Simulation summary

| crystal | symmetry | functional | minimum Zn–In interatomic distance [Å] | minimum Mg–Zn interatomic distance [Å] | minimum Ba–In interatomic distance [Å] |
|---|---|---|---|---|---|
| Ba2MgZn4In3 | P-4m2 | DFT-r2SCAN | 2.76 | 2.81 | 3.59 |